DFT results

Calculations on tetragonal SrMg4Ag2 in #136 with vdW-DF-C09 yield a computed energy gap of 0.00 eV. With TM, we obtain for orthorhombic BaNiGa2 in #63 a computed energy gap of 0.00 eV. Calculations on an orthorhombic BaSrSi(100) slab in #62 (t_film = 12.6 Å) with SG4 (remark: doubtful: the gap is so narrow that the bands may be crossed or inverted) yield a computed energy gap of 0.14 eV. Calculations on tetragonal RuCu4Ni4 in #139 with PBEsol+DMFT yield a computed energy gap of 0.00 eV.